Computed values

## AlIn3Mg2O8 (C2/m, No. 12)
r²SCAN results
E_f: -2.39 eV per atom

## SrCs2SiS4 (P2_1/c, No. 14)
r²SCAN results
net magnetic moment μ: 0.00 μB/atom